Within rev-vdW-DF2//r2SCAN+rVV10, the etch step (*O)2SiF2 + FNO(g) → (*O)SiF3 + *ONO (FNO breaking the Si-O back bond) on fluorine-terminated (0001) surface of α-quartz SiO2 (9.7 F atoms per nm²) (lateral cell size: 1.44 nm²) (remark: not checked against measurements) is found to have an adsorption energy E_ads before reaction (negative = exothermic) of -0.16 eV and a reaction energy from separated reactants to product of 0.29 eV.
An O atom (bonded to 2 In and 2 Zn; 3.36 Å from the defect) at an O vacancy holding one H (charge -1; as H on metal; the missing O was bonded to 2 In and 2 Zn; nearest metals In at 1.7 Å, Zn at 1.8 Å, In at 2.1 Å, Zn at 2.3 Å and Ga at 3.4 Å) in low-density amorphous InGaZnO4 (5.24 g/cm³) was studied in r2SCAN meta-GGA (remark: not checked against measurements; a learned potential made the glass; it may ionize in a larger cell; metals trap two of the electrons, and in HSE06 such forms are almost never as stable as charge +1; without the cell's charged background, about 0.2 eV higher per unit of positive charge; with the core hole its sign may differ), where its O 1s binding energy shift without final-state effects, relative to the O average in the defect-free film equals -0.41 eV and its O 1s BE shift (initial state only, same atom, defective minus pristine) equals -0.12 eV.